- the reaction Si3H8* → SiH3SiH2* + SiH3* on Si/Ti-terminated Ti5Si3(0001): rev-vdW-DF2 (remark: this method missed its lab check; the program warned about an electronic state; it probably has a faster way to split; no saddle, as the path falls straight to the products; the top lies below the separated reactants or products) energy of the highest point on the proposed path relative to the adsorbed reactant -0.08 eV, maximum energy along the proposed reaction path, relative to the gas-phase reactant -2.72 eV
- non-crystalline In-Zn oxide of metal composition In:Zn = 1:2, O atom (neighbours Zn at 1.96 Å (which has 4 O), Zn at 2.00 Å (4 O), Zn at 2.12 Å (5 O), In at 2.23 Å (6 O)), melt-quench model no. 4, without defects, 1 eV smearing, energy calibration from the experimental ZnO peak position: r2SCAN with half a core hole (remark: such values missed their lab check; a learned potential made the glass) E_onset (O K-edge, σ = 0.25 Mb) 531.87 eV, intensity-weighted mean energy of the O K-edge absorption (528–548 eV) 538.43 eV, oxygen K-edge absorption peak energy (1st of 2 peaks) 534.0 eV, O K-edge XAS peak position (peak 2 of 2) 537.7 eV
- baddeleyite-type HfO2, Y_Hf–Si_Hf, charge 0, spin 1/2, about C1 symmetry, nucleus: Hf with 7 O at 2.01 to 2.27 Å, 2.12 Å from the atom with the most spin: HSE06 (remark: a lower, rearranged state exists; the isotropic part lacks core polarization) ¹⁷⁷Hf A-tensor eigenvalue of smallest magnitude -20.5 MHz, ¹⁷⁷Hf HFC principal value Aii (second largest in magnitude) -22.2 MHz, principal component of A(¹⁷⁷Hf) with the largest absolute value -23.7 MHz
- HfZrO4 (Pc), Ga on Hf's site next to a vacancy of O, polar orthorhombic phase, Hf and Zr in alternate (001) planes, charge -2, spin 1/2, on the O site with 2 Hf and 1 Zr at a mean 2.11 Å, about C1 symmetry, nucleus: Zr with 7 O at 2.04 to 2.25 Å, 3.52 Å from the atom with the most spin: r2SCAN on HSE06 geometries (remark: hardly checked against measurements for such a metal; much of the isotropic part may be the PAW potential's error; the isotropic part is numerically unsure by about 3 MHz; the orbital term is left out, and may be large; the isotropic part lacks core polarization; in a test radical the isotropic part was over 25% off the all-electron value) isotropic component of the ⁹¹Zr hyperfine tensor -7.43 MHz
- amorphous Si3N4 with 4.3 F and 4.3 NH per nm², C atom (bonded to 3 H and O) of intact adsorbed MeOH, coverage 0.86 per nm²: r2SCAN ΔSCF on r2SCAN+rVV10 geometries (remark: not checked against measurements; one small patch, and a learned potential made the glass; the surface is metastable, as it has a lower form) C 1s ΔBE vs. C bonded to 3 H and O in MeOH gas -0.32 eV, initial-state part of the C 1s shift (relative to C bonded to 3 H and O in gaseous MeOH) 1.09 eV, final-state (screening) part of the C 1s shift (relative to C bonded to 3 H and O in gaseous MeOH) -1.41 eV
- TiN (Fm-3m), suspended (100)-oriented film, 5.08 nm in thickness,, 24-layer slab: PBEsol on rescaled r2SCAN geometries (remark: this method missed its lab check on elements' work functions) work function 2.97 eV
- OH on NiSi2(111) with Si termination and an O precoverage of 10.4 per nm², surface cell area 1.15 nm²: rev-vdW-DF2 (remark: the surface itself rearranges; the layer rearranges into a lower form than its reference; may include a further rebuilding of the surface) d(O_ads–Si_surf), shortest 1.64 Å, O–H bond distance in the adsorbate 0.98 Å
- wurtzite BeO with Mg on 25% of the cation sites, stress-free, one quasi-random Be36Mg12O48 cell, uniform polarization reversal through the layered hexagonal structure: r2SCAN+rVV10 spontaneous polarization Ps (half the switched charge along c) 105.4 μC cm⁻², mean anion shift relative to the cation sublattice 1.041 Å, effective charge of an anion over its travel -1.99 e
- tetragonal (P42/nmc) HfO2 with Gd on 6.25% of the cation sites and compensating vacancies on 1.56% of the O sites, clamped to the polar phase's (111) plane at 0% biaxial strain, in its own lowest orientation, one quasi-random Hf30Gd2O63 cell: HSE06 on r2SCAN+rVV10 geometries (remark: not checked against measurements; the tetragonal cell is distorted, and is tetragonal only on average; 4f levels left out) energy of the highest filled state with respect to the polar Pca2_1 film's, with the anions as the alignment reference -0.08 eV, E_CBM − E_CBM(polar Pca21 film), aligned at the anions 1.15 eV
- otherwise hydrogen-covered germanium (110) surface, reaction Si2H5* + H* → SiH2* + SiH4(g) (elimination from an adsorbed fragment; the group's SiH3 leaves with the other site's H) at two bonded surface atoms (Ge-Si2H5 and Ge-H), 1.36 nm² surface cell: r2SCAN+rVV10 (remark: other bonds change too) ΔE_ZPE of the reaction, with the products at infinite separation -0.03 eV
- IrCl(CO)3_ads → IrCl(CO)2_ads + CO_ads on the Ir(111) slab (areal density of preadsorbed CO = 5.8 nm⁻²), surface cell area 1.03 nm²: rev-vdW-DF2 (remark: this method missed its lab check on clean surfaces' barriers; the layer rearranges into a higher form than its reference, and a lower one may exist) transition-state energy relative to the adsorbed reactant 0.28 eV, ETS relative to the gas-phase reactant -2.19 eV, ΔETS relative to the clean surface (gas-phase reference for both) 1.12 eV
- TiAlN2 (I4_1/amd), In_Ti center, chemically ordered alloy: PBEsol on r2SCAN geometries (remark: not checked against measurements) solution energy of In relative to bulk In and bulk Ti 5.60 eV
- bixbyite In2O3 (Ia-3), C on O's site next to interstitial H, net spin 0 μB at charge +3 and 1 μB at charge +2, in a metastable form at charge +3: r2SCAN + one-dimensional multiphonon theory with HSE06 coupling (remark: it has rearranged away from the named sites; one charge is never the lowest (negative U); from an extrapolated curve; other routes probably dominate; such values missed their lab check badly, and real capture can be far faster) direct nonradiative multiphonon electron capture cross section at T = 300 K, initial charge state +3 2.6e-15 cm²
- the reaction Si2Cl6* → 2 SiCl3* on Si-terminated tetragonal MoSi2(112) precovered with 9.7 O per nm², 1.24 nm² cell: optB88-vdW//rev-vdW-DF2 (remark: the same calculation in rev-vdW-DF2 missed its lab check on clean surfaces' barriers; the surface itself rearranges; the layer rearranges into a lower form than its reference; counts from the reactant's rearranged layer; the top may be too high, as its layer is in a higher form than the reactant's; the search may have missed a lower arrangement of the layer; may include a further rebuilding of the surface; a lower path may have been missed; only an estimate, as no saddle converged) transition-state energy relative to the adsorbed reactant 1.87 eV
- pristine (0001) facet of hexagonal-phase La2O3, surface O atom (bonded to 4 La; 1.1 Å below the adsorbate-free surface's top heavy atom) beside reacted H2S (split into SH (on La) and H (on O)), 0.83 nm⁻² coverage: HSE06 ΔSCF on r2SCAN+rVV10 geometries (remark: its lab check passed, but had no case like this; the substrate's O line converged slowly; other products may be lower; a little less sure, as it converged slowly) oxygen 1s core-electron binding energy shift (ΔCEBE) from the same level in the substrate -0.24 eV
- amorphous InGaZnO4 of low density (5.53 g/cm³), O atom (bonded to 2 In, 1 Ga and 1 Zn; 2.45 Å from the defect) at an O vacancy with one H 2.2 Å away (charge -1; as H on metal; the missing O was bonded to 2 In and 1 Ga; the metals nearest to the vacant site are In at 1.4 Å, In at 1.9 Å, Ga at 2.9 Å, Zn at 3.0 Å and Ga at 3.1 Å): r2SCAN (remark: not checked against measurements; a learned potential made the glass; it may ionize in a larger cell; metals trap two of the electrons, and in HSE06 such forms are almost never as stable as charge +1; without the cell's charged background, about 0.2 eV higher per unit of positive charge; with the core hole its sign may differ) initial-state O 1s core-level shift (CLS) from the mean O binding energy in the defect-free film -0.09 eV, initial-state O 1s core-level binding energy shift relative to the same atom in the defect-free structure -0.59 eV
- Ag3Sn (Pmmn), D0a, b < c < a, (010)[100] shear, other stress components relaxed: RPBE (remark: the same calculation in r2SCAN missed its lab check) ideal shear strength τ_max (first peak of true stress vs. strain) 1.94 GPa
- gas-phase formation of TaH2Br3 and BH2Br from TaHBr4 and BH3 via ligand exchange: collision-limit rate theory on CCSD(T)//ωB97X-D3(BJ) (remark: not checked against measurements; no saddle was found, and the real rate may be far lower) decadic logarithm of an upper limit on the reaction rate constant in cm³ per molecule per second at 100 °C in the high-pressure limit -16.2, decadic logarithm of an upper limit on the reaction rate constant in cm³ per molecule per second at 200 °C in the high-pressure limit -14.5, decadic logarithm of an upper limit on the reaction rate constant in cm³ per molecule per second at 300 °C in the high-pressure limit -13.4, decadic logarithm of an upper limit on the reaction rate constant in cm³ per molecule per second at 400 °C in the high-pressure limit -12.6
- WC (P-6m2), WC-type, uniaxial compression along [10-10], other stress components relaxed: r2SCAN compressive load per unit instantaneous area at 12% axial shortening 90.9 GPa, compressive load per unit instantaneous area at 14% axial shortening 104.8 GPa
- θ-Al2O3 (C2/m), V_O–Si_Al, charge 0, spin 1/2, on the Al site with 4 O at a mean 1.77 Å and the O site with 3 Al at a mean 1.79 Å, about C1 symmetry, nucleus: Si with 3 O at 1.70 to 1.75 Å and 1 Al at 2.45 Å, part of the defect, 3.27 Å from the atom with the most spin: HSE06 net unpaired spin inside the atomic Voronoi polyhedron 0.154 electrons, integrated s spin density inside the atomic PAW sphere 0.041 electrons, PAW-sphere p spin population of the atom 0.035 electrons, atomic d spin population ρd (PAW sphere) 0.012 electrons
- interstitial O in non-crystalline In-Ga oxide of metal ratio In:Ga = 2:1, averaged across sites: DD-PBE0 (remark: a learned potential made the glass; not checked against measurements; it may sooner change its charge at most sites; a lower hop is often missed) lowest single-hop barrier (charge 0, the O-O bond passes to another pair of O) 1.42 eV
- clean α-quartz SiO2(0001), its surface capped by siloxane (Si-O-Si) bridges, band of the C-C stretch of CH3 bonded to C (mixed with the N-C stretch of CH2 bonded to C and N; 3 modes per cell) at the reacting site after the step Hf(NEtMe)4 → Hf(NEtMe)3* + NEtMe*, cell area 1.4 nm²: r2SCAN+rVV10 (remark: such values missed their lab check in r2SCAN+rVV10; the product may have lower forms) lowest harmonic normal-mode frequency within the band 882 cm-1, highest harmonic normal-mode frequency within the band 893 cm-1
- AlN(0001) with 3/4 ML of F (1 ML = one per top-layer Al atom), O atom (bonded to C, and to Al of the surface) of intact adsorbed acetic acid, 1.00 nm⁻² coverage: r2SCAN on r2SCAN+rVV10 geometries (remark: the slab has an unscreened polarization field; a bond of the surface opens) ground-state QTAIM charge of O -1.31 e, final-state Bader charge of O, including the core-hole charge -0.76 e, Bader electrons gained by the adsorbate upon core-hole creation (overestimates the charge transfer) 0.19
- non-crystalline In–Ga–Zn oxide with [In]:[Ga]:[Zn] = 1:1:2, Ga atom (bonded to 4 O; 3.71 Å from the defect) at an O vacancy with one H 2.1 Å away (charge -1; as H on metal; the missing O was bonded to 1 Ga and 3 Zn; the metals nearest to the vacant site are Ga at 1.5 Å, Zn at 1.7 Å, Zn at 1.8 Å, Zn at 2.0 Å and Zn at 3.3 Å): LAK on r2SCAN geometries (remark: such values missed their lab check; a learned potential made the glass; it may ionize in a larger cell; metals trap two of the electrons, and in HSE06 such forms are almost never as stable as charge +1) nuclear quadrupole coupling constant C_Q of ⁷¹Ga 23.4 MHz
- NiAl (Pm-3m), vacancy-assisted vanadium migration, replacing aluminum, with an aluminum-site vacancy as its partner: RPBE on r2SCAN geometries (remark: the same calculation in r2SCAN missed its lab check) Q at fixed vacancy concentration 1.90 eV
- non-crystalline In–Ga–Zn oxide with [In]:[Ga]:[Zn] = 1:4:1, O atom (bonded to 3 In and 1 Ga; 2.65 Å from the defect) at an O vacancy holding one H (charge -1; as H on metal; the missing O was bonded to 2 Ga; nearest metals Ga at 1.9 Å, Ga at 2.3 Å, Zn at 2.6 Å, Ga at 2.9 Å and Zn at 3.0 Å): LAK on r2SCAN geometries (remark: such values missed their lab check; a learned potential made the glass; metals trap two of the electrons, and in HSE06 such forms are almost never as stable as charge +1) ¹⁷O quadrupole coupling C_Q (eQV_zz/h) 2.06 MHz
- the reaction HCN* → CH* + N* on Si-terminated tetragonal WSi2(112) precovered with 14.5 Si per nm², 1.24 nm² cell: harmonic transition-state theory on r2SCAN+rVV10//rev-vdW-DF2 (remark: the same calculation in rev-vdW-DF2 missed its lab check on clean surfaces' barriers; the surface itself rearranges; the search may have missed a lower arrangement of the layer) log10 kb (s⁻¹ per site, unit coverages) at 300 °C -7.3, log₁₀ of the surface reaction probability per collision from the gas phase at 300 °C 0.0
- Si3H8 adsorbed on Si-terminated CoSi2(111) precovered with 5.4 Co per nm², 1.12 nm² cell: rev-vdW-DF2 (remark: a pose with a barely broken bond is lower; an adsorbed state may be short-lived; it may split as it lands) d(Si_ads–Co_surf), shortest 2.32 Å, d(H_ads–Co_surf), shortest 1.53 Å, shortest Si(adsorbate)–Si(surface) bond length 2.69 Å, longest silicon-hydrogen bond length in the adsorbate 1.81 Å, longest silicon-silicon bond length in the adsorbate 2.40 Å
- gaseous PdCl2(cod), name: dichloro(1,5-cyclooctadiene)palladium: binary-encounter-Bethe (BEB) theory on Hartree-Fock orbitals with an ωB97M-V threshold (remark: not checked against measurements) maximum total ionisation cross section by electron impact 29.1 Å², E(σ_max) for electron-impact ionization 76 eV
- OH⁻ attack on a SnF3-OSn(OH)3 cluster representing SnO2 with Sn–O bond rupture in aqueous medium, with 3 extra water molecules treated explicitly, 1 mol L⁻¹ etchant, via hydrolysis: ωB97M-V/C-PCM//B3LYP-D4 (remark: this method missed its lab check; the change with temperature is unreliable; the metal has fewer neighbors than in many solids, so may react far more easily than its film; the metal may hold too few waters; ωB97M-V's barriers on metals are below measured ones; forms with a further bridge, which can be much lower, were left out) log₁₀(k_TST/s⁻¹) per bond (80 °C, [etchant] = 1 M) 1.5
- clean Au(111), ordered monolayer of the carboxylic acid C11H5F17O2 (R-COOH → RCOO* + ½ H2, R = 1H,1H,2H,2H-perfluorodecyl), molecular coverage 2.75 nm⁻², 1 per periodic cell: BEEF-vdW on rev-vdW-DF2 geometries (remark: not checked against measurements; without the herringbone reconstruction) ΔE_rxn per molecule (vs uncoated surface + gas, negative if favourable) -0.21 eV, Φ_bare 5.37 eV
- reaction SiH3N(CH3)2* → SiH2N(CH3)2* + H* on Si-terminated Mo3Si(110) precovered with 3.7 N(CH3)2 per nm², surface cell area 1.35 nm²: optB88-vdW//rev-vdW-DF2 (remark: the same calculation in rev-vdW-DF2 missed its lab check on clean surfaces' barriers; the layer rearranges into a higher form than its reference, and a lower one may exist; the search may have missed a lower arrangement of the layer) transition-state energy relative to the adsorbed reactant 0.19 eV, ΔETS relative to the clean surface (gas-phase reference for both) 0.79 eV